| compound | method | remark | result |
|---|---|---|---|
| Mo(110)/NbN(110) (rock salt structure) | r²SCAN+rVV10 | - | work of separation 4.25 J/m²; work of adhesion (at most twice the metal's surface energy) 4.25 J/m²; contact angle 74.9 degrees; spacing 1.90 Å |
| CsF(100) (Fm-3m) grown on RbH(100) (Fm-3m) | r²SCAN+rVV10 | - | work of separation 0.403 J/m²; shortest distance across 2.87 Å; interface dipole -0.805 eV |
| Pbcn W2C(101) on F-43m BAs(111)B, fit 2 | r²SCAN+rVV10 | this method failed a lab check: work of separation | work of separation 3.91 J/m² |
| Fm-3m Cu(110) on P63/mmc NiAs(10-10) | r²SCAN+rVV10 | - | work of separation 2.51 J/m²; shortest distance across 2.45 Å; contact potential -0.514 eV |